DFT results

Calculations on the reaction Hf* + 4 F* + 2 NH3(g) → Hf vacancy + HfF2(NH2)2(g) + 2 HF(g) at a top Hf atom (originally bonded to already come out onto the surface, 6.3 Å from its site, and has 6 F) on m-HfO2(-111) fluorinated to 18.3 F per nm² (reconstructed surface, 1.31 nm² cell) with r2SCAN+rVV10 (remark: this method missed its lab check on which materials etch; the surface has many rebuilt forms, and lower ones may exist; the surface is metastable, as it has a lower form) yield a net reaction energy per atom removed of 5.27 eV.

With r2SCAN+rVV10, we obtain for the reaction Cu* + 2 Cl* + Hhfac(g) → Cu vacancy + CuCl(hfac)(g) + HCl(g) at a top Cu atom (originally bonded to 4 Cl) on CuCl2(001) slab (simulation cell with a 1.67 nm² cross-section parallel to the surface) (remark: this method missed its lab check on which materials etch; a lower magnetic state may exist) a net reaction energy per atom removed of 3.17 eV.

With r2SCAN+rVV10, we obtain for the reaction Ti* + 4 F* + Al(CH3)3(g) → Ti vacancy + TiF3(CH3)(g) + AlF(CH3)2(g) at a top Ti atom (originally bonded to 4 O and 2 F) on fluorinated anatase TiO2(101), with 10.3 F per nm² (1.16 nm² cell) (remark: this method missed its lab check on which materials etch) a net reaction energy per atom removed of 3.53 eV.

Calculations on the etch reaction LaF3(s) + 3 Hacac(g) → La(acac)3(g) + 3 HF(g) of LaF3 (bulk) [P-3c1] with HSE06-D3(BJ)//r2SCAN+rVV10 (remark: only r2SCAN+rVV10 has a lab check's verdict) yield a net reaction energy per atom removed of 3.59 eV.

Calculations on the reaction Al* + 3 F* + SiCl4(g) → Al vacancy + AlF2Cl(g) + SiFCl3(g) at a top Al atom (originally bonded to 5 F) on amorphous AlF3 (1.39 nm² cell) with RPBE//r2SCAN+rVV10 (remark: r2SCAN+rVV10 missed its lab check on which materials etch; one site of one small amorphous model) yield a net reaction energy per atom removed of 2.16 eV.

With r2SCAN+rVV10, we obtain for the reaction Sc* + 3 F* + 2 H(Me2amd)(g) → Sc vacancy + ScF(Me2amd)2(g) + 2 HF(g) (Me2amd = N,N'-dimethylacetamidinate) at a top Sc atom (originally bonded to 5 F) on ScF3(100) at its fivefold site (simulation cell with a 1.62 nm² cross-section parallel to the surface) (remark: this method missed its lab check on which materials etch; the vacancy's form may be peculiar to r2SCAN+rVV10) a net reaction energy per atom removed of 5.83 eV.

Calculations on the reaction Ag* + Cl* + HNMe2(g) → Ag vacancy + Ag(NMe2)(g) + HCl(g) at a top Ag atom (originally bonded to 4 Cl) on AgCl(100) (1.81 nm² cell) with RPBE//r2SCAN+rVV10 (remark: r2SCAN+rVV10 missed its lab check on which materials etch; the whole slab distorted, so it may not be the real surface) yield a net reaction energy per atom removed of 2.54 eV.

Calculations on the etch reaction ZnF2(s) + 2 HBr(g) → ZnBr2(g) + 2 HF(g) of ZnF2 (bulk) [P42/mnm] with HSE06-D3(BJ)//r2SCAN+rVV10 (remark: only r2SCAN+rVV10 has a lab check's verdict) yield a net reaction energy per atom removed of 0.75 eV.